Calculated properties

compound; case; theory; remark; result
Ga on As's site near the interface of Al2O3 on In0.5Ga0.5As(110); 9.1 Å into the In0.5Ga0.5As from interface 2, the lower (110) face of In0.5Ga0.5As against Al2O3, at a site bonded to 2 Ga + 2 In; HSE; "one site in one model; one charge is only metastable; this method missed its lab check"; "energy of the +2/+1 transition level relative to the valence-band edge of In0.5Ga0.5As -0.23 eV; E_c − E(+2/+1), In0.5Ga0.5As 0.75 eV; (+2/+1) charge transition level above the VBM of amorphous Al2O3 3.14 eV; E_c − E(+2/+1), amorphous Al2O3 2.29 eV; energy of the +1/0 transition level relative to the valence-band edge of In0.5Ga0.5As -0.08 eV; E_c − E(+1/0), In0.5Ga0.5As 0.60 eV"
P vacancy point defect near the junction of InP(001) and In0.5Ga0.5As lattice-coherent with it in the plane; 2.3 Å into the InP from interface 1; TASK; "one site in one model; the same calculation in HSE06 missed its lab check"; energy of the +1/-1 transition level relative to the valence-band edge of In0.5Ga0.5As 0.46 eV